crystal; space group; theory; heat of formation [eV per atom]
Hf2Hg4Zn; P4/mmm; r2SCAN; 0.02
monostrontium ruthenate; Cmcm; r2SCAN; -1.95
Ba14AcBi6In6TaO42; R-3; r2SCANh; -2.30
HfMoSi2; Pbam; r2SCAN; -0.59
Mg7Pt23Au4; Cmmm; r2SCAN; -0.51
Sc6SeS5; C2/m; r2SCAN; -2.06
W2RuN; P63/mmc; r2SCAN; -0.08
Be11GeSe12; P-31m; r2SCAN; -0.39
LaPt3Ga2; P6/mmm; r2SCAN; -1.01
CsNd2CuSe3S; Cmcm; HSE06; -1.75
Sc4TaN5; Immm; r2SCAN; -2.03
Rb4La4Ta7ReO28; Cm; r2SCANh; -3.10
ScTa2N2; R-3m; r2SCAN; -1.50
Nb7Ir22Zn7; Pmmm; r2SCAN; -0.53
Hf3NbC4; Pm-3m; r2SCAN; -0.99
Tb2Ni2O7; Fd-3m; r2SCAN; -2.27
TaHS2; R3m; r2SCAN+rVV10; -1.01
ThCo3; Pnma; r2SCAN; -0.01
MnCrTiO7; P-3; r2SCAN+U+rVV10; -2.11
Ca3GeSe3S; P2_1; r2SCAN+rVV10; -1.82
Rh5Cd2SiB2; Pmc21; r2SCAN; -0.41
RaAc9Sb6Te3Se; P4/mmm; r2SCAN+rVV10; -1.68
Nb11W2InSe2; P4/mmm; r2SCAN; -0.20
Ti3Co2Au3; P4/mmm; r2SCAN; -0.32